Computed values

When a 2D slab of tin molybdenum sulfide (SnMoS₄) is calculated with PBE, the DOS within ~0.2 eV of EF is 0.385 states/eV per atom.